Calculated properties

Within HSE06 hybrid DFT, MgZr<sub>3</sub>N (Pm-3m, cubic) is found to have a density of states within about 0.2 eV of the Fermi level of 0.397 states/eV per atom.
ScB<sub>2</sub>C<sub>2</sub> (I4/mcm, tetragonal) was studied in r2SCAN meta-GGA, where its density of states within about 0.2 eV of the Fermi level equals 0.206 states/eV per atom.
ScPt<sub>7</sub> (Fm-3m, cubic) was studied in HSE06 hybrid DFT, where its density of states within about 0.2 eV of the Fermi level equals 0.765 states/eV per atom, its shear modulus (Hill average) equals 61.46 GPa, its Young's modulus (Hill average) equals 169.9 GPa, its elastic constant C11 equals 301.8 GPa, its elastic constant C12 equals 211.2 GPa and its elastic constant C44 equals 75.40 GPa.
Within HSE06 hybrid DFT, Ta<sub>2</sub>Nb<sub>3</sub>C<sub>2</sub>N<sub>3</sub> (P-6m2, hexagonal) is found to have a density of states within about 0.2 eV of the Fermi level of 0.320 states/eV per atom.
Within AM05, LaCu<sub>4</sub>In<sub>2</sub> (I4/mmm, tetragonal) (lattice fixed to that of LaPd<sub>4</sub>In<sub>2</sub>) is found to have a density of states within about 0.2 eV of the Fermi level of 0.388 states/eV per atom.
MgIr<sub>3</sub> (Imm2, orthorhombic) (under biaxial strain of -2.25% in the (001) plane) was studied in DFT-LDA, where its density of states within about 0.2 eV of the Fermi level equals 0.440 states/eV per atom, its mean Fermi velocity equals 5.915 10⁵ m/s, its energy relative to the unstrained cell equals 25.47 meV/atom and its mean in-plane stress, positive in tension equals -13.53 GPa.
ordered Sn<sub>0.5</sub>Ge<sub>2.5</sub>C (R3m, rhombohedral) was studied in DFT (PBEsol), where its density of states within about 0.2 eV of the Fermi level equals 0.116 states/eV per atom.
Within HSE06 hybrid DFT, BaAuIn<sub>3</sub> (I4mm, tetragonal) (under biaxial strain of -2% in the (110) plane) is found to have a density of states within about 0.2 eV of the Fermi level of 0.358 states/eV per atom, an energy relative to the unstrained cell of 5.608 meV/atom and a mean in-plane stress, positive in tension of -1.616 GPa.
Ti<sub>4</sub>Mo (R-3m, rhombohedral) was studied in DFT (PBEsol), where its density of states within about 0.2 eV of the Fermi level equals 1.168 states/eV per atom, its Drude plasma energy (mean over directions) equals 3.454 eV, its Drude plasma energy (in the basal plane) equals 3.307 eV, its Drude plasma energy (along c) equals 3.731 eV, its resistivity times mean free path, ρλ (mean over directions) equals 12.13 10⁻¹⁶ Ω m² and its resistivity times mean free path, ρλ (in the basal plane) equals 12.46 10⁻¹⁶ Ω m².
Ga<sub>2</sub>Al<sub>2</sub>N<sub>3</sub>P (P3m1, trigonal) was studied in DFT (PBEsol), where its density of states within about 0.2 eV of the Fermi level equals 0.053 states/eV per atom.
TiMoZn4 (F-43m) was studied in DFT (PBEsol), where its density of states within about 0.2 eV of the Fermi level equals 0.467 states/eV per atom, its shear modulus (Hill average) equals 90.11 GPa, its Young's modulus (Hill average) equals 226.6 GPa, its elastic constant C11 equals 282.1 GPa, its elastic constant C12 equals 92.32 GPa and its elastic constant C44 equals 87.06 GPa.
Within DFT (PBEsol), Ca<sub>2</sub>Pd<sub>3</sub>Si (R-3m, rhombohedral) is found to have a density of states within about 0.2 eV of the Fermi level of 0.341 states/eV per atom, a shear modulus (Hill average) of 42.68 GPa, a Young's modulus (Hill average) of 113.1 GPa, an elastic constant C11 of 183.3 GPa, an elastic constant C12 of 65.56 GPa and an elastic constant C13 of 68.86 GPa.
Within PBEsol+SOC, Ta3NbC2N2 (Pmm2) is found to have a density of states within about 0.2 eV of the Fermi level of 0.529 states/eV per atom.
Within HSE06 hybrid DFT, HfRhNiZn (I-4m2) is found to have a density of states within about 0.2 eV of the Fermi level of 0.268 states/eV per atom, a mean Fermi velocity of 7.326 10⁵ m/s, a shear modulus (Hill average) of 65.98 GPa, a Young's modulus (Hill average) of 176.0 GPa, an elastic constant C11 of 219.4 GPa and an elastic constant C12 of 147.0 GPa.
AgCuZn2 (P4/mmm) was studied in DFT (PBEsol), where its density of states within about 0.2 eV of the Fermi level equals 0.244 states/eV per atom, its mean Fermi velocity equals 12.11 10⁵ m/s, its shear modulus (Hill average) equals 34.10 GPa, its Young's modulus (Hill average) equals 93.78 GPa, its elastic constant C11 equals 140.3 GPa and its elastic constant C12 equals 116.1 GPa.
Y<sub>3</sub>AsTe<sub>2</sub> (P-3m1, trigonal) ((0001) in-plane biaxial strain of +1.5%, no out-of-plane cell relaxation) was studied in HSE06 hybrid DFT, where its density of states within about 0.2 eV of the Fermi level equals 0.404 states/eV per atom, its energy relative to the unstrained cell equals 5.869 meV/atom and its mean in-plane stress, positive in tension equals 2.198 GPa.
Within HSE06 hybrid DFT, Ta<sub>2</sub>MoLi (P4/mmm, tetragonal) (lattice fixed to that of Ta<sub>2</sub>MoZn) is found to have a density of states within about 0.2 eV of the Fermi level of 0.638 states/eV per atom and a mean Fermi velocity of 4.658 10⁵ m/s.
Within DFT (PBEsol), RhPd (P3m1, trigonal) is found to have a density of states within about 0.2 eV of the Fermi level of 1.708 states/eV per atom, a mean Fermi velocity of 2.780 10⁵ m/s, a Drude plasma energy (mean over directions) of 6.065 eV, a Drude plasma energy (in the basal plane) of 6.526 eV, a Drude plasma energy (along c) of 5.018 eV and a resistivity times mean free path, ρλ (mean over directions) of 5.733 10⁻¹⁶ Ω m².
Within HSE03, MgNi<sub>2</sub>In (P6<sub>3</sub>/mmc, hexagonal) (remark: doubtful) is found to have a density of states within about 0.2 eV of the Fermi level of 0.512 states/eV per atom.
Within DFT (PBEsol), HfIrRh2 (P4/mmm) (remark: doubtful: the average over energy may be far from the value at the Fermi level itself, and can even change the other way) is found to have a density of states within about 0.2 eV of the Fermi level of 0.837 states/eV per atom.
Within HSE06 hybrid DFT, Sc<sub>6</sub>In<sub>2</sub>O (Fm-3m, cubic) is found to have a density of states within about 0.2 eV of the Fermi level of 0.794 states/eV per atom.
Hf<sub>4</sub>SiP (I422, tetragonal) was studied in DFT (PBEsol), where its density of states within about 0.2 eV of the Fermi level equals 0.336 states/eV per atom, its shear modulus (Hill average) equals 111.4 GPa, its Young's modulus (Hill average) equals 269.7 GPa, its elastic constant C11 equals 292.3 GPa, its elastic constant C12 equals 94.86 GPa and its elastic constant C13 equals 84.52 GPa.
Within DFT (PBEsol), TaAu<sub>6</sub>Al (P4/mmm, tetragonal) (lattice fixed to that of TaPt<sub>6</sub>Al) is found to have a density of states within about 0.2 eV of the Fermi level of 0.512 states/eV per atom.
Within optB88-vdW, MgSn5 (P-62m) is found to have a density of states within about 0.2 eV of the Fermi level of 0.533 states/eV per atom.